Simulation summary

formula; space group; system; functional; remark; quadrupole coupling eQVzz/h of ²⁷Al [MHz]; net spin on the atom (in its Voronoi cell) [electrons]
AlN (aluminum nitride); -; Hf-for-Al substitution adjacent to a Ti-for-Al substitution, charge 0, spin 1, about C1 symmetry, nucleus: Al with 4 N at 1.87 to 1.90 Å, 5.32 Å from the atom with the most spin; r²SCAN on HSE06 geometries; -; -2.84; 0.006
α-aluminum oxide; R-3c; Ni interstitial, charge -1, spin 1/2, about C1 symmetry, nucleus: Al with 5 O at 1.83 to 2.07 Å and 1 Ni at 2.28 Å, 2.28 Å from the atom with the most spin; r²SCAN on HSE06 geometries; this charge is never the stable one; -11.4; 0.110